Calculated properties

With PBE+D3, we obtain for hausmannite (manganomanganic oxide) (remark: D3 may have made this false; in its own antiferromagnetic order) a magnetization M of 0.00 Bohr magnetons per atom. Experimentally, it has a saturation moment per atom of 0.264 μB (body-centred tetragonal). With HSE06, we obtain for inverse spinel cupric ferrite [Imma] a magnetization M of 0.14 Bohr magnetons per atom. When CuFe2O4 (inverse spinel) is measured, the saturation moment per atom is 0.186 μB (0 K). With vdW-DF3-opt2, we obtain for Al4W [Cm] a magnetization M of 0.00 Bohr magnetons per atom. Calculations on WTe2 [Pmn21] with PBE+U yield a magnetization M of 0.00 Bohr magnetons per atom. Calculations on AuCu3-type Pt3Tm with revPBE (remark: 4f moments left out) yield a magnetization M of 0.00 Bohr magnetons per atom. Calculations on alpha-dicobalt silicide with RPBE yield a magnetization M of 0.29 Bohr magnetons per atom. Calculations on calcite-type iron(II) carbonate with HSEsol (remark: in its own antiferromagnetic order) yield a magnetization M of 0.00 Bohr magnetons per atom. Calculations on chalcopyrite manganese germanium diarsenide with PBE0 (remark: in its own antiferromagnetic order) yield a magnetization M of 0.00 Bohr magnetons per atom. Calculations on YCrO4 [I41/amd] with SCAN yield a magnetization M of 0.17 Bohr magnetons per atom. With MS2, we obtain for VAu2 [Cmcm] (remark: in its own antiferromagnetic order) a magnetization M of 0.00 Bohr magnetons per atom. Calculations on haydeeite (Cu3MgO6H6Cl2) with B3LYP yield a magnetization M of 0.17 Bohr magnetons per atom. With BEEF-vdW, we obtain for A15 SnV3 a magnetization M of 0.00 Bohr magnetons per atom.